Computed values

We ran r2SCAN on the Li-Pd-Ga compound Li₂PdGa (F4̄3m) and found that its B_0 is 75 GPa. We ran r2SCAN on Zn₂GeSe₄ (I4̄2m) and found that its B_0 is 41 GPa. We ran r2SCAN on the Cu-Ag-In compound CuAg₃In (Pnma) and found that its B_0 is 97 GPa. When CdGa₂SiN₄ (I4̄2m) is calculated with r2SCAN, the B_0 is 194 GPa. We ran r2SCAN+rVV10 on Sr4PtO6 (R-3c) and found that its B_0 is 109 GPa. When Ba₂MgAsP (Cmc2₁) is calculated with r2SCAN, the B_0 is 39 GPa. We ran r2SCAN+rVV10 on the Co-Pt compound Co₄Pt (P2₁/m) and found that its B_0 is 236 GPa. When LiNi6Si4 (P-6m2) is calculated with r2SCAN, the B_0 is 172 GPa. We ran r2SCAN on tungsten hemiboride (Cmcm) and found that its B_0 is 342 GPa. When the Pd-Pt-Zn compound Pd₂Pt₅Zn (I4/mmm) is calculated with r2SCAN, the B_0 is 231 GPa. When lithium barium tantalum oxide (LiBa₄Ta₃O₁₂) (Im3̄m) is calculated with r2SCAN, the B_0 is 137 GPa. When CrVO4-type vanadium(III) orthophosphate (Cmcm) is calculated with r2SCAN+U, the B_0 is 119 GPa.